formula  symmetry  system  functional  result
TaWMo2P4 (tantalum tungsten molybdenum phosphide)  Amm2  +2% biaxial strain parallel to (001)  PBEsol  density of states within about 0.2 eV of the Fermi energy 0.453 states/eV per atom; E_strain 16.26 meV per atom; avg. in-plane stress (+ = tension) 8.850 GPa
La2NiHfO6 (lanthanum nickel hafnium oxide)  P4/mmm  -  PBEsol  density of states within about 0.2 eV of the Fermi energy 0.170 states/eV per atom; spin polarization near E_F 11.90 %
CoPt3GeSi3  Pm  -  PBE  density of states within about 0.2 eV of the Fermi energy 0.304 states/eV per atom
hcp palladium  P63/mmc  P = 6 GPa  WC  density of states within about 0.2 eV of the Fermi energy 2.185 states/eV per atom; Fermi velocity averaged over the Fermi surface 2.425 10⁵ m/s